{"formula": "the reaction OSiO* → SiO* + O* on Ru(10-15)", "xc": "rev-vdW-DF2", "Si-O separation at the saddle point for the dissociating bond [Å]": 2.51, "absolute value of the transition-state imaginary frequency, frozen slab [cm-1]": 183, "transition-state net Bader charge of the adsorbate [e]": -0.73, "zero-point vibrational energy correction to the forward reaction barrier [eV]": -0.03}
{"formula": "amorphous mixed oxide of indium, gallium and zinc in the atomic proportions 3:2:1", "case": "O atom (bonded to 3 In and 1 Ga at 1.95 to 2.39 Å), defect-free, quenched sample 2", "xc": "HSE06 on r2SCAN geometries", "remark": "such values missed their lab check; a learned potential made the glass; the sign means little, as η is near 1", "¹⁷O quadrupole coupling constant (C_Q) [MHz]": 2.06}
{"formula": "RuAl2", "sg": "I4/mmm", "case": "r2SCAN structure", "xc": "r2SCAN + SOC + Boltzmann transport with a constant relaxation time", "remark": "the same calculation in r2SCAN missed its lab check on Hall coefficients for a constant mean free path; its Fermi surface is small, so slight doping could change this greatly; it has a gap, or nearly one, in some functional, so may be no metal", "normal Hall coefficient at 295 K (low field along a, negative for n-type conduction) [×10⁻¹⁰ m³/C]": 891, "low-field ordinary Hall coefficient RH at 295 K for B ∥ c [×10⁻¹⁰ m³/C]": 621, "direction-averaged ordinary low-field Hall coefficient RH at 295 K (negative for electrons) [×10⁻¹⁰ m³/C]": 801}
{"formula": "Cu1 Hf5 Pb3", "sg": "P63/mcm, No. 193", "case": "r2SCAN structure", "xc": "HSE06 + Boltzmann transport with a constant mean free path", "remark": "the same calculation in r2SCAN missed its lab check; a component's sign depends on the scattering that is assumed; may not be converged; so anisotropic that a polycrystal's value can lie far from the mean", "normal Hall coefficient at 295 K (low field along a, negative for n-type conduction) [×10⁻¹⁰ m³/C]": -0.550, "low-field ordinary Hall coefficient RH at 295 K for B ∥ c [×10⁻¹⁰ m³/C]": 0.419, "direction-averaged ordinary low-field Hall coefficient RH at 295 K (negative for electrons) [×10⁻¹⁰ m³/C]": -0.227}
{"formula": "the reaction CH2CHC(O)CHCHCHCH* + O* → CH2CHC(O)CHCHCHC* + OH* on Ni(111)", "xc": "rev-vdW-DF2", "remark": "this method missed its lab check; close to its periodic image, so may depend on the cell's size", "Ea relative to separately adsorbed reactants [eV]": 1.28}
{"formula": "Ir (iridium)", "sg": "Fm-3m, No. 225", "case": "impurity-diffusion jump of one molybdenum atom into a neighboring iridium vacancy, 2.72 Å jump with fractional vector 0, 0.5, 0.5", "xc": "r2SCAN + a wind-force scattering model", "remark": "this method missed its lab check; not relaxed in its magnetic state; its sign is often wrong in transition metals", "electron-wind coefficient K = Z*_wind ρ for current along the jump (negative for a push along the electron flow) [μΩ cm]": 187}
{"formula": "the aqueous cleavage of the Si-N bond of Si(NH2)(OH)2-N(SiH3)2 (a cluster model of silicon nitride) by OH⁻", "case": "3 further explicit waters, etchant at 1 mol/L, associative path", "xc": "ωB97M-V/SMD//B3LYP-D4", "remark": "this method missed its lab check; ωB97M-V's Si-N barriers are far below those from measured etch rates", "Gibbs free energy barrier at 25 °C (largest rise from the reactants or any preceding minimum) [kJ mol⁻¹]": 49.7, "lg(k/s⁻¹) per bond from Eyring theory at 25 °C and c(etchant) = 1 mol/L": 4.1, "log k2 (Eyring, per bond, k2 in M⁻¹ s⁻¹, 25 °C, infinite dilution)": 4.9}
{"formula": "CH3C(O)CHCCH2(a) → CH3CCHCCH2(a) + O(a) on Al3Sc(111)-Al/Sc", "xc": "rev-vdW-DF2", "remark": "not checked against measurements", "energy change of the surface reaction, each species adsorbed on its own [eV]": -1.45}
{"formula": "otherwise H-covered Si(001)-(2×1) with SB steps (nonrebonded)", "case": "reaction CH3* + H* → CH4(g) (recombinative desorption) at two neighbouring atoms of a step's edge (Ge-CH3 and Ge-H), 4.73 nm² cell", "xc": "transition-state theory on RPBE//r2SCAN+rVV10", "remark": "r2SCAN+rVV10 missed its lab check on barriers; a spin crossing wasn't calculated; a state with two lone dangling bonds may have a lower, spin-polarized form", "log₁₀ of the first-order rate constant for barrier crossing at 400 °C, in s⁻¹": -4.0, "log₁₀ of the first-order rate constant for barrier crossing at 600 °C, in s⁻¹": -0.1, "log₁₀ of the first-order rate constant for barrier crossing at 800 °C, in s⁻¹": 2.4, "log₁₀ of the first-order rate constant for barrier crossing at 1000 °C, in s⁻¹": 4.0}
{"formula": "bare TiN(100)", "case": "reaction SiMe3Cl → C3H8ClSi* + H* (by C-H scission, with the H going to the surface's N; SiMe3Cl = chlorotrimethylsilane), 1.16 nm² cell", "xc": "rev-vdW-DF2//r2SCAN+rVV10", "remark": "r2SCAN+rVV10 missed its lab check on barriers; its electronic state is in doubt", "activation barrier from the adsorbed state [eV]": 1.08, "TS energy relative to separated reactants [eV]": 0.51}
{"formula": "perovskite-type BaTiO3 in which zirconium replaces 4 of the titanium atoms in 8 formula units", "case": "one quasi-random cell, stress-free, space group Cc, pseudocubic axes a ≤ b ≤ c", "xc": "PBEsol on r2SCAN+rVV10 geometries", "remark": "not checked against measurements", "mean Zr Born charge Z* parallel to a [e]": 6.44, "mean Zr BEC along b [e]": 6.38, "mean Zr Born charge Z* parallel to the c axis [e]": 6.38, "mean O Born charge Z* parallel to a [e]": -2.97, "mean O BEC along b [e]": -2.94, "mean O Born charge Z* parallel to the c axis [e]": -2.94}
{"formula": "silanol-terminated SiO2(101) in the α-cristobalite structure, αOH = 4.9 OH/nm² (single silanols only)", "case": "reaction O-H* + InMe3 → O-InMe2* + CH4 (first ligand exchange), 1.63 nm² cell", "xc": "r2SCAN+rVV10", "length of the newly formed In-O bond in the product [Å]": 2.12}
{"formula": "gas-phase elimination of atomic chlorine from SiOCl2⁺ yielding SiOCl⁺", "xc": "ωB97M-V//ωB97X-D3(BJ)", "remark": "not checked against measurements", "dissociation energy at 0 K [eV]": 3.01}
{"formula": "β-Si3N4(0001) substrate with 6.0 OH sites/nm² and 6.0 NH sites/nm²", "case": "ordered monolayer of the aminosilane C16H37NSi (O-H* + R-SiMe2(NMe2) → O-SiMe2R* + HNMe2, R = dodecyl), 2 molecules per nm², 1 per cell", "xc": "r2SCAN+rVV10 on rev-vdW-DF2 geometries", "remark": "not checked against measurements", "grafting energy per molecule from the vapour onto the ungrafted surface (favourable when negative) [eV]": -1.65}
{"formula": "TaBr4(ads) on TaSi2(10-12) with Si termination", "xc": "detailed balance with unit sticking on r2SCAN+rVV10//rev-vdW-DF2", "remark": "the same calculation in rev-vdW-DF2 missed its lab check on binding energies", "log10(kd/s⁻¹) for desorption at 200 °C": -13.5, "log10(kd/s⁻¹) for desorption at 300 °C": -8.0, "log10(kd/s⁻¹) for desorption at 400 °C": -4.1}
{"formula": "amorphous In-Ga-O with In:Ga = 3:1", "case": "O atom (bonded to 3 In and 1 Ga at 1.91 to 2.29 Å), defect-free, quenched sample 4", "xc": "LAK on r2SCAN geometries", "remark": "such values missed their lab check; a learned potential made the glass; the sign means little, as η is near 1", "¹⁷O quadrupole coupling constant (C_Q) [MHz]": -1.73}
{"formula": "clean Cu(111) surface", "case": "reaction Mo(cht)(CO)3 → Mo(cht)(CO)2* + CO* (Mo(cht)(CO)3 = tricarbonyl(cycloheptatriene)molybdenum), 0.88 nm² cell", "xc": "optB88-vdW//r2SCAN+rVV10", "remark": "r2SCAN+rVV10 missed its lab check on barriers; a higher saddle may lie on the way; the adsorbed molecule has a nearly broken bond", "activation barrier from the adsorbed state [eV]": 0.39}
{"formula": "F on O's site in amorphous InGaZnO4 of low density (5.24 g/cm³)", "case": "at an O site originally bonded to Zn at 1.99 Å, Zn at 2.00 Å, In at 2.05 Å, In at 2.16 Å, Fermi level at the conduction band minimum, against ½F2 and ½O2", "xc": "HSE06 (relaxed in HSE06)", "remark": "a learned potential made the glass; not checked against measurements; one site in one model; the ion has left its site, so it's more like an interstitial near a neutral vacancy", "formation energy in charge state -1 [eV]": -0.13}
{"formula": "dangling bond on an N atom bonded to three Ga, near Si3N4/polar-GaN interfaces", "case": "0.9 Å into the GaN from interface 2, the N face, (000-1), of GaN against Si3N4, total charge 0, reaction: N-H → bare N + H on a nearby anion", "xc": "HISS + transition-state theory with a kT/h prefactor", "remark": "one path at one site in one model; not checked against measurements", "order of magnitude, log10(k/s⁻¹), of the forward rate with zero-point vibrational energy correction at 125 °C": 6.9, "order of magnitude, log10(k/s⁻¹), of the forward rate with zero-point vibrational energy correction at 400 °C": 9.6, "log10(k_rev/s⁻¹) with zero-point energy correction at 125 °C": 8.8, "log10(k_rev/s⁻¹) with zero-point energy correction at 400 °C": 10.7}
{"formula": "hydroxylated monoclinic HfO2(-111), with 2.3 terminal OH and 2.3 bridging OH per nm²", "case": "band of the torsion of OH bonded to Hf (mixed with the motion of the slab's own bonds; one mode per cell) at the reacting site before the step O-H* + WF6 → O-WF5* + HF, 1.3 nm² cell", "xc": "DFT-PBEsol", "remark": "such values missed their lab check in r2SCAN+rVV10; less sure, as it couples to atoms that were held", "harmonic vibrational wavenumber ν̃ [cm-1]": 553}
{"formula": "β-ZrF4(100) + 1 ZrF4 unit", "case": "ligand transfer F* + Al(CH3)3 → CH3* + AlF(CH3)2, which hands CH3 to the added Zr atom (originally bonded to 6 F), 1.54 nm² cell", "xc": "rev-vdW-DF2//r2SCAN+rVV10", "remark": "r2SCAN+rVV10 missed its lab check on barriers; a lower path may exist", "activation energy from the adsorbed state [eV]": 0.56, "TS energy relative to separated reactants [eV]": -0.49, "reverse barrier from the adsorbed products [eV]": 0.86}
{"formula": "gas-phase dissociation RuMe4 → RuMe3 + CH3", "xc": "CCSD(T)//ωB97X-D3(BJ)", "remark": "not checked against measurements", "bond dissociation energy at 0 K [eV]": 2.69}
{"formula": "solid Zr(C5Me5)(BH4)2Cl", "case": "molecular crystal, space group P21/c, 4 formula units per primitive cell", "xc": "rev-vdW-DF2", "average zirconium–chlorine bond length [Å]": 2.423, "average zirconium–carbon bond length [Å]": 2.502, "average zirconium–boron bond length [Å]": 2.346, "nearest B–H distance between neighboring molecules [Å]": 2.83, "nearest Cl–H distance between neighboring molecules [Å]": 2.84, "nearest C–B distance between neighboring molecules [Å]": 3.52}
{"formula": "B2 Ga1 Rh5 Sc2", "sg": "P4/mbm, No. 127", "case": "r2SCAN structure", "xc": "r2SCAN + SOC + Boltzmann transport with a constant mean free path", "remark": "not checked against measurements", "relative resistivity change in a transverse magnetic field (orbital effect, averaged over three axes, B times mean free path of 100 T nm) [%]": 3.8, "relative resistivity change in a transverse magnetic field (orbital effect, averaged over three axes, B times mean free path of 1000 T nm) [%]": 95, "three-axis-averaged longitudinal orbital magnetoresistance at Bλ = 100 T·nm [%]": 1.6, "three-axis-averaged longitudinal orbital magnetoresistance at Bλ = 1000 T·nm [%]": 30}